First-principles data

PBEsol run on Zr3Ir3GaSi2 (zirconium iridium gallium silicide) (P-62m, #189), (20-21) slab finished: workfunction = 4.32 eV
r2SCAN run on Ba6Ti4Nb4O19 (barium titanium niobium oxide) (Fmm2, #42), (100) slab finished: workfunction = 0.85 eV
r2SCAN run on AcAl3 intermetallic (P63/mmc, #194), (10-11) slab finished: workfunction = 3.77 eV
r2SCAN run on CsPd2As2 (cesium palladium arsenide) (Pnma, #62), (100) slab finished: workfunction = 1.40 eV
r2SCAN run on Ca5Al2 intermetallic (Ibam, #72), (101) slab finished: workfunction = 2.91 eV
LDA run on TiAl2Ge (I-4m2), (112) surface finished: workfunction = 4.38 eV
r2SCAN run on Ir5Si4 (iridium silicide) (P4/m, #83), (211) slab finished: workfunction = 5.11 eV
r2SCAN run on NbO2 (niobium oxide) (P21/c, #14), (011) slab finished: workfunction = 3.66 eV
r2SCAN run on Re2C (rhenium carbide) (P63/mmc, #194), (10-13) slab finished: workfunction = 4.98 eV
r2SCAN+rVV10 run on CoNiZnGa5 intermetallic (Pmn21, #31), (100) slab, spin-unpolarized finished: workfunction = 4.28 eV
r2SCAN run on KCuAu4 intermetallic (Cmmm, #65), (041) slab finished: workfunction = 3.75 eV
r2SCAN run on Os4ZnGa6Si (osmium zinc gallium silicide) (P2, #3), (100) slab finished: workfunction = 4.70 eV